Within r2SCAN+rVV10, HCHO/α-Al2O3(0001) (clean surface) (0.73 intact molecules per nm²) is found to have a minimum O-Al distance between adsorbate O and surface Al of 1.75 Å, a minimum C-O distance between adsorbate C and surface O of 1.54 Å, a largest-magnitude change in C-O bond length on adsorption (signed) of 0.163 Å and a largest-magnitude change in C-H bond length on adsorption (signed) of -0.019 Å.